C2 Hf4 In1 Zn1 (P-6m2) by AM05 -> D(E) averaged from about 0.4 eV below to about 0.4 eV above EF 0.490 states/eV per atom
Cu6 La1 Ni6 (C2/m), Au_Ni (12-fold site), 1 in 12 by DFT (r2SCAN) -> substitution energy E_sub -0.32 eV
Li3 Na2 O4 Ru1 (C2) by DFT (r2SCAN) -> total magnetic moment per atom 0.30 μ_B/atom
Ga1 In7 Se5 Te3 (P3m1) by r2SCAN+D3(BJ) -> lattice parameter a 4.102 Å, c 34.39 Å
ZnO (F-43m), Pt substituting for Zn, 1 in 16 by DFT (r2SCAN) (remark: doubtful) -> total magnetic moment per cell 2.031 μ_B
Bi3 Sb1 Te2 (C2/c), (0 1 0)-oriented surface, 7.0 Å film by DFT (r2SCAN) -> D(E) averaged from about 0.2 eV below to about 0.2 eV above EF 0.435 states/eV per atom
Ag1 Co4 Hf1 (F-43m), Pb_Ag, 1 in 4 by DFT (r2SCAN) -> lattice parameter a 6.869 Å, mean distance between the dopant and its 16 nearest neighbours 2.925 Å, relative variation of the volume per atom 1.740 %
T′-lanthanum cuprate (I4/mmm), Mo_La, 1 in 10 by DFT (r2SCAN) -> D(E) averaged from about 0.4 eV below to about 0.4 eV above EF 0.128 states/eV per atom, electron spin polarization in an energy window around EF 9.76 %, total magnetic moment per cell 1.345 μ_B
CeAgPb (P63mc), Sb substituting for Pb, 1 in 12 by HSEsol -> D(E) averaged from about 0.4 eV below to about 0.4 eV above EF 0.180 states/eV per atom, electron spin polarization in an energy window around EF 30.64 %, total magnetic moment per cell 13.12 μ_B, maximum local spin moment 1.047 μ_B
C2 P1 S3 Y6 (C2/m), B_C, 1 in 6 by DFT (r2SCAN) -> lattice parameter a 6.630 Å, unit cell dimension b 11.48 Å, c 6.770 Å, mean distance between the dopant and its 6 nearest neighbours 2.603 Å, relative variation of the volume per atom 1.035 %
Ni3 Sb1 (Pm-3n), neutral Sb_Ni, 32-atom cell by DFT (PBEsol) -> D(E) averaged from about 0.4 eV below to about 0.4 eV above EF 0.832 states/eV per atom
YPdAs (P4/nmm), neutral N interstitial, 24-atom cell, from the pure elements by hybrid DFT (HSE06) (remark: doubtful: it includes the strain energy of another functional's geometry) -> defect formation energy 1.16 eV